Computed values

crystal & space group & case & functional & remark & result \\
\hline
Ca2Ag4Zn3Al & C222 & Cd substituting for Zn (8-fold site), 1 in 9 & WC & doubtful & DOS near E_F (about ±0.4 eV) 0.414 states/eV per atom \\
ordered Zr₀.₅Ti₀.₅AuIn₂ & Cmmm & - & r²SCAN & - & volumetric mass density 10.34 g/cm^3; nearest-neighbor distance averaged over all atoms 2.985 angstrom; average distance from Ti to its 12 nearest neighbors 3.025 angstrom; average distance from Zr to its 12 nearest neighbors 3.063 angstrom \\
PbGe₃Se₄ & Pm & - & rVV10 & - & E_form -0.26 eV atom⁻¹ \\
ZrS₂Br₂ & C2/m & 2D slab, 1L nanosheet & DFT-LDA & - & valence band maximum below the vacuum level 6.17 eV \\